Relaxed structures from a DFT study of P at the coincidence interface of Cu(111) with two sheets of graphene

They can include metastable forms and reference structures, such as a clean host or a free molecule. Learned potentials proposed many of the starting structures, and made any amorphous part.

A slab (C52Cu84), relaxed in r2SCAN+rVV10 with the first 38 atoms held:
136
Lattice="7.5521 4.3602 0 -7.5521 4.3602 0 0 0 31.86" pbc="T T F"
C -0.976 0.972 9.832
C 1.734 1.643 9.83
C 3.09 1.979 9.83
C -0.589 2.314 9.825
C 0.766 2.649 9.824
C -2.912 2.985 9.829
C -1.557 3.321 9.824
C 3.477 3.32 9.829
C -5.236 3.655 9.83
C 4.833 3.656 9.832
C -3.881 3.991 9.83
C 1.154 3.991 9.818
C 2.509 4.326 9.824
C -6.204 4.662 9.83
C -1.17 4.662 9.818
C 0.186 4.997 9.815
C 5.22 4.997 9.832
C -3.493 5.333 9.83
C -2.138 5.668 9.824
C 2.897 5.668 9.825
C 4.252 6.003 9.832
C 0.573 6.339 9.818
C 1.929 6.674 9.824
C -1.75 7.01 9.825
C -0.395 7.345 9.824
C -0.008 8.686 9.829
Cu -1.072 1.363 13.087
Cu 1.446 1.365 13.088
Cu -4.851 3.544 13.088
Cu -2.331 3.541 13.09
Cu 0.188 3.544 13.093
Cu 2.705 3.545 13.09
Cu 5.219 3.543 13.087
Cu -3.59 5.722 13.088
Cu -1.074 5.722 13.093
Cu 1.443 5.726 13.093
Cu 3.962 5.725 13.087
Cu 0.183 7.905 13.09
C 0.349 1.318 6.49
C 1.704 1.654 6.49
C -1.975 1.989 6.491
C -0.619 2.325 6.491
C -4.299 2.66 6.489
C -2.943 2.996 6.491
C 2.092 2.995 6.489
C 3.447 3.331 6.489
C -5.267 3.667 6.489
C -0.232 3.666 6.491
C 1.123 4.002 6.489
C 6.158 4.002 6.489
C -2.556 4.337 6.49
C 7.513 4.337 6.489
C -1.2 4.673 6.491
C 3.834 4.673 6.489
C -4.88 5.008 6.489
C 5.19 5.008 6.49
C -3.524 5.344 6.49
C 1.511 5.343 6.489
C 2.866 5.679 6.489
C -0.813 6.014 6.489
C 0.542 6.35 6.489
C -3.137 6.685 6.49
C -1.782 7.021 6.489
C 0.929 7.691 6.488
Cu 0.185 0.637 15.125
Cu -3.592 2.816 15.125
Cu -1.074 2.816 15.127
Cu 1.445 2.817 15.127
Cu 3.961 2.816 15.126
Cu -4.85 4.997 15.126
Cu -2.333 4.996 15.127
Cu 0.185 4.997 15.129
Cu 2.703 4.997 15.126
Cu 5.22 4.997 15.124
Cu -1.074 7.177 15.127
Cu 1.443 7.178 15.127
Cu -2.328 2.093 17.176
Cu 0.19 2.093 17.177
Cu 2.708 2.093 17.177
Cu -6.104 4.274 17.177
Cu -3.587 4.273 17.177
Cu -1.069 4.273 17.177
Cu 1.449 4.273 17.177
Cu 3.966 4.273 17.176
Cu 6.483 4.274 17.176
Cu -2.328 6.453 17.177
Cu 0.19 6.453 17.177
Cu 2.707 6.453 17.177
Cu -1.07 1.366 19.233
Cu 1.448 1.366 19.233
Cu -4.846 3.546 19.233
Cu -2.329 3.546 19.233
Cu 0.189 3.546 19.234
Cu 2.707 3.546 19.233
Cu 5.224 3.546 19.233
Cu -3.587 5.726 19.233
Cu -1.07 5.726 19.234
Cu 1.448 5.726 19.234
Cu 3.965 5.726 19.233
Cu 0.189 7.906 19.233
Cu 0.189 0.639 21.29
Cu -3.587 2.819 21.29
Cu -1.07 2.819 21.29
Cu 1.448 2.819 21.291
Cu 3.965 2.819 21.291
Cu -4.846 4.999 21.291
Cu -2.329 4.999 21.291
Cu 0.189 4.999 21.291
Cu 2.706 4.999 21.29
Cu 5.224 4.999 21.29
Cu -1.07 7.179 21.291
Cu 1.447 7.179 21.291
Cu -2.324 2.095 23.341
Cu 0.194 2.095 23.342
Cu 2.711 2.095 23.342
Cu -6.1 4.275 23.342
Cu -3.582 4.275 23.342
Cu -1.065 4.275 23.342
Cu 1.453 4.275 23.342
Cu 3.97 4.275 23.342
Cu 6.487 4.275 23.342
Cu -2.324 6.455 23.342
Cu 0.194 6.455 23.342
Cu 2.711 6.455 23.342
Cu -1.066 1.368 25.38
Cu 1.452 1.368 25.38
Cu -4.842 3.548 25.38
Cu -2.324 3.548 25.38
Cu 0.193 3.548 25.38
Cu 2.71 3.548 25.38
Cu 5.228 3.548 25.38
Cu -3.583 5.728 25.38
Cu -1.066 5.728 25.38
Cu 1.452 5.728 25.38
Cu 3.969 5.728 25.38
Cu 0.193 7.908 25.38

A slab (C52Cu84P, net moment 3 μB), relaxed in r2SCAN+rVV10 with the first 38 atoms held:
137
Lattice="7.5521 4.3602 0 -7.5521 4.3602 0 0 0 31.86" pbc="T T F"
C -0.976 0.972 9.832
C 1.734 1.643 9.83
C 3.09 1.979 9.83
C -0.589 2.314 9.825
C 0.766 2.649 9.824
C -2.912 2.985 9.829
C -1.557 3.321 9.824
C 3.477 3.32 9.829
C -5.236 3.655 9.83
C 4.833 3.656 9.832
C -3.881 3.991 9.83
C 1.154 3.991 9.818
C 2.509 4.326 9.824
C -6.204 4.662 9.83
C -1.17 4.662 9.818
C 0.186 4.997 9.815
C 5.22 4.997 9.832
C -3.493 5.333 9.83
C -2.138 5.668 9.824
C 2.897 5.668 9.825
C 4.252 6.003 9.832
C 0.573 6.339 9.818
C 1.929 6.674 9.824
C -1.75 7.01 9.825
C -0.395 7.345 9.824
C -0.008 8.686 9.829
Cu -1.072 1.363 13.087
Cu 1.446 1.365 13.088
Cu -4.851 3.544 13.088
Cu -2.331 3.541 13.09
Cu 0.188 3.544 13.093
Cu 2.705 3.545 13.09
Cu 5.219 3.543 13.087
Cu -3.59 5.722 13.088
Cu -1.074 5.722 13.093
Cu 1.443 5.726 13.093
Cu 3.962 5.725 13.087
Cu 0.183 7.905 13.09
P 0.053 5.012 3.106
C 0.324 1.32 6.465
C 1.68 1.655 6.465
C -2 1.99 6.465
C -0.644 2.326 6.468
C -4.323 2.661 6.465
C -2.968 2.997 6.466
C 2.067 2.997 6.467
C 3.423 3.332 6.465
C -5.291 3.668 6.465
C -0.257 3.667 6.475
C 1.099 4.003 6.474
C 6.134 4.003 6.465
C -2.58 4.338 6.469
C 7.489 4.338 6.465
C -1.225 4.674 6.476
C 3.81 4.674 6.465
C -4.904 5.009 6.464
C 5.165 5.009 6.464
C -3.549 5.345 6.465
C 1.486 5.344 6.474
C 2.842 5.68 6.468
C -0.838 6.015 6.476
C 0.518 6.351 6.475
C -3.161 6.686 6.465
C -1.806 7.022 6.469
C 0.905 7.692 6.468
Cu 0.185 0.638 15.126
Cu -3.592 2.817 15.126
Cu -1.074 2.816 15.127
Cu 1.445 2.817 15.127
Cu 3.961 2.816 15.126
Cu -4.85 4.997 15.126
Cu -2.333 4.996 15.127
Cu 0.185 4.997 15.129
Cu 2.703 4.997 15.127
Cu 5.22 4.997 15.124
Cu -1.074 7.177 15.127
Cu 1.443 7.178 15.127
Cu -2.328 2.093 17.176
Cu 0.19 2.093 17.177
Cu 2.708 2.093 17.177
Cu -6.104 4.274 17.177
Cu -3.587 4.273 17.177
Cu -1.069 4.273 17.178
Cu 1.449 4.273 17.178
Cu 3.966 4.273 17.176
Cu 6.483 4.274 17.176
Cu -2.327 6.453 17.177
Cu 0.19 6.454 17.178
Cu 2.707 6.453 17.177
Cu -1.07 1.366 19.233
Cu 1.448 1.366 19.234
Cu -4.846 3.546 19.234
Cu -2.329 3.546 19.234
Cu 0.189 3.546 19.234
Cu 2.707 3.546 19.234
Cu 5.224 3.546 19.233
Cu -3.587 5.726 19.234
Cu -1.07 5.726 19.234
Cu 1.448 5.726 19.234
Cu 3.965 5.726 19.233
Cu 0.189 7.907 19.234
Cu 0.189 0.639 21.291
Cu -3.587 2.819 21.291
Cu -1.07 2.819 21.291
Cu 1.448 2.819 21.291
Cu 3.965 2.819 21.291
Cu -4.846 4.999 21.291
Cu -2.328 4.999 21.291
Cu 0.189 4.999 21.291
Cu 2.706 4.999 21.291
Cu 5.224 4.999 21.291
Cu -1.07 7.18 21.291
Cu 1.448 7.18 21.291
Cu -2.324 2.095 23.342
Cu 0.194 2.095 23.342
Cu 2.711 2.095 23.342
Cu -6.1 4.276 23.342
Cu -3.582 4.276 23.342
Cu -1.065 4.276 23.342
Cu 1.452 4.276 23.342
Cu 3.97 4.276 23.342
Cu 6.487 4.276 23.342
Cu -2.324 6.456 23.342
Cu 0.194 6.456 23.342
Cu 2.711 6.456 23.342
Cu -1.066 1.368 25.381
Cu 1.451 1.368 25.381
Cu -4.842 3.548 25.381
Cu -2.325 3.548 25.381
Cu 0.193 3.548 25.381
Cu 2.71 3.548 25.381
Cu 5.228 3.548 25.381
Cu -3.583 5.728 25.381
Cu -1.066 5.728 25.381
Cu 1.451 5.728 25.381
Cu 3.969 5.728 25.381
Cu 0.193 7.908 25.381
